DFT results

[NbO(C2H4NO2)(OH)2(H2O)](aq), octahedral, singlet, ligand bound by 1 amine N and 1 carboxyl O; ligand, in any protonation state: glycinate
functional: B3LYP-D4/C-PCM with 12 explicit outer waters
number of hydrogen bonds accepted from the outer waters: 5

[MoO2(C4H5O6)(OH)(H2O)](aq), octahedral, singlet, ligand bound by 1 alcohol OH and 1 carboxyl O, protonated at alcohol O, carboxyl O and coordinated alcohol O; ligand, in any protonation state: L-tartrate
functional: B3LYP-D4/C-PCM with 12 explicit outer waters
number of hydrogen bonds accepted from the outer waters: 5